Simulation summary

Q: What does r²SCAN-D4//rev-vdW-DF2 give for solid Au(C12H27P)(C6H9) (C12H27P has SMILES CC(C)(C)P(C(C)(C)C)C(C)(C)C, C6H9 has SMILES [C-]#CC(C)(C)C) (molecular crystal, C₂ᵥ⁹ (Pna2₁), Z = 4) (remark: the same calculation in rev-vdW-DF2 missed its lab check on differences between like compounds; melting and decomposition are ignored; this method overstates metal-organics' vapor pressures, on average over tenfold; a very soft mode may overstate the entropy and pressure)?
A: The log10 of the vapor pressure in Pa (25 °C) is -5.0, the log10 of the vapor pressure in Pa (150 °C) is 1.7, the log10 of the vapor pressure in Pa (200 °C) is 3.4, the log10 of the vapor pressure in Pa (250 °C) is 4.7 and the sublimation temperature at a vapor pressure of 1 Torr is 435 K.

Task: estimate the TASK result for a single nitrogen vacancy near the interface of fully strained Al0.5Ga0.5N on (0001)-oriented GaN (distance 4.1 Å into the Al0.5Ga0.5N from interface 2, N-face GaN(000-1) against Al0.5Ga0.5N, site coordinated by 2 Al + 2 Ga) (remark: one site in one model; one charge is only metastable; the same calculation in HSE06 missed its lab check).
Answer: transition level above valence band of GaN (+3/+2) -0.12 eV, transition level above valence band of GaN (+3/+1) -0.22 eV and transition level above valence band of GaN (+2/+1) -0.31 eV

Task: estimate the r2SCAN result for beryllium substituting for silicon in 4H-SiC (P63mc, no. 186) (4H polytype, charge -1, Cs symmetry, local vibrational mode: the highest of 3, in a phonon gap).
Answer: share of the mode's kinetic energy (on a C 1.83 Å from the defect's Be, the higher in share of 2 such) 0.34, share of the mode's kinetic energy (on the defect's Be) 0.31, share of the mode's kinetic energy (on a C 1.83 Å from the defect's Be, the lower in share of 2 such) 0.17 and angle of the motion from the c axis (for the defect's Be) 34 degrees

Q: What does r2SCAN give for aluminum-doped HfO2 in the polar Pca2_1 phase, Al on 12.5% of cation sites with compensating V_O on 3.12% of O sites ((111)-oriented film at -2% epitaxial strain, biaxial, one Hf28Al4O62 special quasirandom structure, uniform switching through the Pbcm phase, oxygen ions passing through the cation planes) (remark: the same calculation in r2SCAN+rVV10 missed its lab check; a more distorted form of the stress-free polar phase is lower; real films switch at far lower fields)?
A: The intrinsic coercive field from the path's steepest slope (forward) is 19.2 MV/cm and the intrinsic coercive field from the path's steepest slope (backward) is 18.3 MV/cm.

Q: What does r²SCAN on r²SCAN+rVV10 geometries give for intact adsorbed HfCl4 on hydroxylated monoclinic HfO2 (001) facet with 7.6 μ-OH groups per nm² (coverage = 0.95/nm2) (remark: partly dissociated, with a bond stretched by over 18%)?
A: The shift of the vacuum level by the adsorbate (relative to the adsorbate-free surface) is 1.28 eV.

Q: What does HSE06 ΔSCF on r²SCAN geometries give for an O atom (neighbours Ga at 1.80 Å (which has 4 O), Ga at 1.92 Å (4 O), In at 2.22 Å (6 O); 3.12 Å from the defect) at an O vacancy (charge 0; the missing O was bonded to 3 Ga; nearest metals Ga at 1.5 Å, Ga at 1.6 Å, Ga at 2.6 Å, In at 3.1 Å and Ga at 3.4 Å) in In-Ga-O in the amorphous phase (In:Ga at. ratio 1:2) (remark: not checked against measurements; a learned potential made the glass)?
A: The core-level O 1s binding-energy shift (relative to its element's mean in the defect-free film) is -0.08 eV.

Q: What does r²SCAN+rVV10 give for the band of the wag of CH2 bonded to C and Ru (mixed with the bend of OH bonded to Si; the lower in wavenumber of 2 such; one mode per cell) at the reacting site after the step O-H* + Ru(EtCp)(dmpd) → O-Ru(dmpd)* + EtCpH (dmpd = 2,4-dimethylpentadienyl) on hydroxylated α-cristobalite SiO2(101) (single silanols, 4.9 OH/nm²) (cell area 1.6 nm²) (remark: not checked against measurements; the product may have lower forms)?
A: The infrared intensity (per cell, field normal to the surface) is 0.0 km/mol.

Q: What does RPBE//rev-vdW-DF2 give for the reaction HCOO* → CO2* + H* on Ir(100) (remark: not checked against measurements)?
A: The reaction energy (each species adsorbed separately) is 0.33 eV.

Task: estimate the HSE06 on r²SCAN geometries result for a Ga atom (bonded to 4 O; 2.46 Å from the defect) at an O vacancy with two H 2.7 and 4.2 Å away (charge +2; as one H on metal and a hydroxyl; the missing O was bonded to 3 Ga; the metals nearest to the vacant site are Ga at 2.0 Å, Ga at 2.1 Å, Ga at 2.4 Å, Ga at 2.8 Å and Ga at 3.4 Å) in amorphous Ga-Zn oxide (Ga:Zn = 5:1) (remark: such values missed their lab check; a learned potential made the glass; the sign means little, as η is near 1).
Answer: quadrupole coupling C_Q of ⁷¹Ga -17.7 MHz

Q: What does PBEsol ΔSCF on r²SCAN geometries give for Re on Mo's site next to a vacancy of S in 2H-MoS2 (P63/mmc) (2H polytype, at the measured lattice, charge +1, atom: S with 1 Re at 2.37 Å and 2 Mo at 2.40 to 2.41 Å, 2.4 Å from the defect) (remark: such values missed their lab check, which had only other elements; less sure, as charge may have moved towards the hole)?
A: The core-level S 2p binding-energy shift (relative to the perfect crystal) is 0.64 eV.

Q: What does harmonic transition-state theory on RPBE//rev-vdW-DF2 give for SiH3CH3(a) → SiH2CH3(a) + H(a) on Si-terminated NbSi2(10-12) predosed to a coverage of 5.2 I atoms/nm² (surface cell area 1.53 nm²) (remark: the surface itself rearranges; the layer rearranges into a higher form than its reference, and a lower one may exist; any barrier to entering the layer is left out)?
A: The log10 of the reaction probability per collision from the gas (300 °C, if the layer doesn't block it) is -8.0.

Q: What does HSE06 on r²SCAN geometries give for a Zn atom (bonded to 4 O; 3.91 Å from the defect) at an O vacancy (charge 0; the missing O was bonded to 1 Ga and 3 Zn; nearest metals Zn at 1.4 Å, Ga at 1.7 Å, Zn at 1.9 Å, Zn at 2.4 Å and Zn at 3.4 Å) in Ga-Zn-O in the amorphous phase (Ga:Zn at. ratio 1:2) (remark: such values missed their lab check; a learned potential made the glass)?
A: The quadrupole coupling C_Q of ⁶⁷Zn is 23.4 MHz.

Q: What does harmonic transition-state theory on rev-vdW-DF2 give for the elementary step RuO4* → RuO3* + O* on CO-covered Ru(10-15) with 8.9 preadsorbed CO per nm² (surface cell area 1.35 nm²) (remark: this method missed its lab check on clean surfaces' barriers; the layer rearranges into a higher form than its reference, and a lower one may exist; the barrier may be too high, as the path starts above the reactants' lowest state; the search may have missed a lower arrangement of the layer; the saddle is mainly another motion than the bond's breaking; may be too fast, as any rise to the separated fragments isn't counted)?
A: The log10 of the forward rate constant in s⁻¹ (200 °C) is 9.8, the log10 of the forward rate constant in s⁻¹ (300 °C) is 10.3 and the log10 of the forward rate constant in s⁻¹ (400 °C) is 10.7.

Q: What does r²SCAN+rVV10 give for a Ge dangling bond with mixed back-bonding (two Si, one Ge) near SiO2-covered relaxed Si0.25Ge0.75(001) (1.4 Å into the Si0.25Ge0.75 from interface 1, total charge 0, reaction: Ge• + HCl → Ge-Cl + H) (remark: one path at one site in one model; not checked against measurements)?
A: The reaction energy from separated reactants to separated products is 1.30 eV.

Q: What does HSE06 give for gold substituting for yttrium in YAG (Y3Al5O12) (Ia-3d, no. 230) (remark: spin-orbit coupling matters here, and is left out; less sure for a partly filled d or f shell; the carriers may be the host's own; a charge may not be stable; the host's gap may be too narrow)?
A: The transition level above valence band (+2/+1) is 0.37 eV and the transition level below conduction band (+2/+1) is 5.92 eV.

Task: estimate the HSE06 result for substitutional C on an O site with added F near the amorphous Al2O3/amorphous InGaZnO4 interface (a-InGaZnO4 side of interface 2, d = 6.3 Å) (remark: one site in one model; one charge is only metastable; the glass itself may hold the carrier; includes a wider rearrangement of the stack; its depth differs with its charge; this method missed its lab check).
Answer: transition level above valence band of amorphous InGaZnO4 (+5/+4) 3.03 eV

Task: estimate the r²SCAN on HSE06 geometries result for La on Zr's site next to Sr on Hf's site in HfZrO4 (Pc) (polar orthorhombic phase, Hf and Zr in alternate (001) planes, charge 0, spin 1/2, about C1 symmetry, nucleus: Zr with 8 O at 2.03 to 2.59 Å, 2.2 Å from the atom with the most spin) (remark: the defect's images may have set the spin's place; the isotropic part is numerically unsure by about 3 MHz; the isotropic part lacks core polarization; in a test radical the isotropic part was over 25% off the all-electron value).
Answer: isotropic ⁹¹Zr hyperfine coupling a 11.5 MHz

Q: What does PBEsol give for diffusion of the interstitial O along the Σ11 (113)[1-10] symmetric tilt grain boundary in L12 Al3Sc (remark: not checked against measurements)?
A: The migration barrier (along [1-10]) is 1.01 eV, the migration barrier (along [33-2]) is 1.33 eV, the migration barrier in the easiest direction minus the bulk's is 0.58 eV and the migration barrier in the easiest direction minus the bulk's, plus the segregation energy is -0.47 eV.

Q: What does r2SCAN give for amorphous ZrSiO4 with one added Ir atom (q = 0, ensemble mean over amorphous models, lowest-energy site in each) (remark: a learned potential made the glass)?
A: The Bader charge of Ir is 0.19 e and the net spin moment is 1 μB.

Q: What does HSE06 give for a Si dangling bond (backed by three Si, a centre of the Pb family) with added F near the interface of SiO2/Si(110) (Si side of interface 2, d = 0.9 Å) (remark: one site in one model; the site was built around H, so may be tight; a lower structure may be missing; not checked against measurements)?
A: The binding energy (positive if bound) relative to interstitial F 7.8 Å into the Si (Fermi level at the VBM of Si) is 2.04 eV, the binding energy (positive if bound) relative to interstitial F 7.8 Å into the Si (Fermi level at mid-gap of Si) is 2.76 eV and the binding energy (positive if bound) relative to interstitial F 7.8 Å into the Si (Fermi level at the CBM of Si) is 2.70 eV.

Q: What does HSE06 (partly with r²SCAN force constants) + T-matrix and Boltzmann transport give for copper substituting for gallium in corundum-type Ga2O3 (neutral defect with 2 unpaired electrons, concentration 1 × 10²⁰ cm⁻³) (remark: the same calculation in r2SCAN missed its lab check; leaves out scattering by the defect's spin or reorientation)?
A: The mean phonon-defect scattering rate from the force-constant change alone (1.5 THz) is 0.13 ns⁻¹, the mean phonon-defect scattering rate from the force-constant change alone (2 THz) is 0.47 ns⁻¹, the mean phonon-defect scattering rate from the force-constant change alone (3 THz) is 2.9 ns⁻¹, the mean phonon-defect scattering rate from the force-constant change alone (4 THz) is 13 ns⁻¹, the mean phonon-defect scattering rate from the force-constant change alone (6 THz) is 13 ns⁻¹ and the mean phonon-defect scattering rate from the force-constant change alone (8 THz) is 12 ns⁻¹.

Task: estimate the r2SCAN result for (100) cleavage through a layer of substitutional Mg on Cu sites in Cu (Fm-3m, no. 225) (1 Mg per 4 primitive in-plane unit cells (planar density 3.92 × 10¹⁴ cm⁻²), electrically neutral cell, fracture plane between layers 1.79 Å apart, Mg inside the crystal before fracture).
Answer: Bader charge of Mg 1.53 e, shortest Mg-Cu distance 2.527 Å and expansion normal to the sheet 0.19 Å

Q: What does ωB97M-V//r²SCAN+rVV10 give for SiMe3Cl adsorbed on fluorinated rutile GeO2(110), with 5.6 terminal F and 5.6 bridging F per nm² (coverage 0.93 × 10¹⁴ cm⁻², molecular state) (remark: not checked against measurements; depends on the slab's thickness)?
A: The adsorption energy (negative if bound) is -0.45 eV.

Q: What does B3LYP-D4/C-PCM give for the aqueous cleavage of the Ta-O bond of TaO(OH)2-OTaO(OH)2 (a cluster model of Ta2O5) by F⁻ (6 further explicit waters, etchant at 1 mol/L, a path on which the metal first binds the new group) (remark: this method missed its lab check; the metal has fewer neighbors than in many solids, so may react far more easily than its film; the metal may hold too few waters; ωB97M-V's barriers on metals are below measured ones; forms with a further bridge, which can be much lower, were left out)?
A: The Gibbs energy rise at 25 °C (between the two points that set ωB97M-V's barrier) is 44.5 kJ/mol.